crystal & space group & case & functional & remark & ionization potential [eV] & observed \\
\hline
Be₄CdS₃Se₂ & R3m, no. 160 & (112̄0) facet, 7.2 Å thick film & DFT-PBEsol & - & 6.04 & - \\
SiC & C2/m & (100) surface, 10.0 Å film & r2SCAN+D3(BJ) & - & 4.31 & SiC (cubic, F-43m): ionisation energy = 7 eV (photoemission threshold) \\
wurtzite CdSe & P63mc & (10-10) surface, 14.9 Å film & DFT-PBE & - & 5.65 & CdSe (wurtzite, P63mc): ionisation energy = 6.62 eV (photothreshold) \\
hafnia & - & (001)-oriented film, around 8 Å in thickness & DFT-HSE06 & - & 8.32 & - \\
PbCl2-type calcium fluoride & - & (010) facet, 3.6 Å thick film & DFT-PBE & - & 9.16 & CaF2 (Fm-3m): ionisation energy = 11.96 eV (printed as work function, counted from valence band top) \\
Mo₃S₄Te₂ & - & neutral vacancy on the sulfur sublattice (VS) (site 3 of 4) in a sheet, supercell of 27 atoms & DFT (LDA) & doubtful & 4.57 & - \\
InAlO3 & R3c & (11-20) surface, 10.4 Å film & PBE+D3 & - & 6.55 & - \\
magnesium germanium nitride & R3m, no. 160 & (112̄0) facet, 8.0 Å thick film & HSE06@PBE & - & 5.83 & - \\
rock-salt SrO & Fm-3m & (001) surface, 13.0 Å film & DFT-PBEsol & - & 3.67 & - \\
BaAg2SnSe4 & I222 & (010) surface, 11.6 Å film & r2SCAN+rVV10 & - & 5.57 & - \\
tin dioxide & - & phosphorus on the oxygen site (PO) in a sheet, 7.14% P-doped & DFT-r2SCAN & doubtful & 7.24 & - \\
HfSSe & P3m1, no. 156 & atomically thin sheet, 3 monolayers & DFT-r2SCAN & doubtful & 5.93 & - \\
GaInS₃ & R32, no. 155 & (101̄0) facet, 7.4 Å thick film & HSE06@PBE & - & 7.01 & - \\
bismuth selenoiodide & Pnma, no. 62 & (010) facet, 6.3 Å thick film & HSEsol & - & 6.13 & BiSeI (Pnma): ionisation energy = 6.3 eV (approximate; BiOI contamination observed on sample surface) \\
rock-salt TlBr & Fm-3m & (001) surface, 16.9 Å film & PBE0@PBE & - & 6.41 & - \\
Sb2Te3 & - & sheet & SCAN & - & 5.09 & - \\
α-quartz beryllium fluoride & - & (0001) facet, 5.3 Å thick film & HSE06@PBE & - & 11.45 & - \\
RbCsH₂ & R3̄m, no. 166 & (112̄0) facet, 8.6 Å thick film & PBE+D4 & - & 2.98 & - \\
Zn₃MgO₄ & R3̄m, no. 166 & (112̄0) facet, 6.1 Å thick film & DFT-PBE & - & 5.07 & - \\
AuLi₃S₂ & Ibam, no. 72 & (010) facet, 16.9 Å thick film & HSE06@PBE & - & 4.53 & - \\
Al₄InSb₅ & R3m, no. 160 & (112̄0) facet, 6.7 Å thick film & DFT-PBE & - & 4.84 & - \\
MoSSe & P3m1 & sheet, 4 layers & PBE+D3(BJ) & doubtful & 5.85 & - \\
ZrPtS2Se2 & Pm & sheet, 1 layer & r2SCAN+D3(BJ) & doubtful & 5.89 & - \\
Si₂GeSn & P3m1, no. 156 & (112̄0) facet, 4.0 Å film with H-terminated surfaces & DFT-PBE & - & 5.42 & - \\